First-principles data

r²SCAN run on LiNbO3-type lithium tantalate, Li-site Rh (RhLi) finished: Bader charge on Rh for defect charge state q = +5 = 1.95 e, Bader charge on Rh for defect charge state q = +4 = 1.83 e, Bader charge on Rh for defect charge state q = +3 = 1.64 e, Bader charge on Rh for defect charge state q = +2 = 1.36 e, Bader charge on Rh for defect charge state q = 0 = 0.75 e, Bader charge on Rh for defect charge state q = -2 = 0.02 e